Calculated properties

SrCa2N2 [P-3m1] / vdW-DF3-opt2 / lowest zone-center optical phonon frequency (negative if imaginary): 85.73 cm⁻¹
Cu2ZnGeS2Te2 [C2] / SevenNet-l3i5+D3(BJ) (machine-learned potential) / lowest zone-center optical phonon frequency (negative if imaginary): 51.63 cm⁻¹
Y2PdMn3Sn4 [P-4m2] / AM05 / magnetic moment per atom: 1.09 μ_B/atom
GeSn2 [P-3m1] / GGA-PBEsol / V/N: 30.7 Å^3/atom
As2Se3 [P-3m1] / MACE-MPA-0+D3(BJ) (machine-learned potential) / elastic constant C44: 21.14 GPa / Hill-averaged Poisson ratio: 0.300 [experimental value: As2Se3 (amorphous, glass): Poisson's ratio = 0.288]
TaSn2S3Te2Se [Cm] / r2SCAN+rVV10 / theoretical bandgap: 0.00 eV
Nb2V3Fe [R-3m], (0001) in-plane biaxial strain of +1.6% / r²SCAN / V/N: 14.7 Å^3/atom
LaCoAs2 [P4/nmm] / WC (remark: doubtful: it includes the strain energy of another functional's geometry) / formation energy from the elements: -0.87 eV per atom
HfZr3STe7 [P3m1], at 4.5 GPa / r2SCAN+D3(BJ) / a: 3.823 Å / unit cell dimension c: 25.08 Å / calculated density: 7.206 g/cm³ / nearest-neighbor distance averaged over all atoms: 2.800 Å / smallest first-neighbour distance of sulfur: 2.548 Å / maximum distance from S to its first-shell neighbors: 2.548 Å
SnPt4S3Se7 [P3m1], -0.75% biaxial strain in the (0001) plane / HSE06+D3 / (0001) out-of-plane strain: 1.557 %
ZrSnTe4 [Cmc21] / r2SCAN+D3(BJ) / electron band mass: 0.37 m_e
HfTa2WO10 [P4], at 10 GPa / HSE / V/N: 12.3 Å^3/atom
La2Zn2SiGe [P-6m2] / PET-OMat-S (machine-learned potential) / Voigt–Reuss–Hill shear modulus: 52.48 GPa / polycrystalline Young's modulus (Hill): 126.8 GPa / elastic constant C11: 154.3 GPa / elastic constant C12: 41.10 GPa / elastic constant C13: 42.78 GPa / elastic constant C33: 102.1 GPa
C5Cl2BrI2N [P21/c] / vdW-DF3-opt1 / V/N: 21.1 Å^3/atom
SrCa4Mg [P4/mmm] / HSE (remark: without LO-TO splitting) / top zone-centre optical mode: 189 cm⁻¹
La3RhTe2 [I4/mmm] / HSE / bulk modulus K: 54 GPa